DFT results

r2SCAN run on luzonite Ga₀.₇₅Al₀.₂₅As, Ti interstitial defect (Tiᵢ), atomically ordered alloy finished: d_min(Ti–Ga), q = +2 = 2.65 angstrom, d_min(Ti–Ga), q = +1 = 2.61 angstrom